Task: estimate the r²SCAN+D4 result for BiTeF (space group P3m1).
Answer: net spin moment 0.00 μB per atom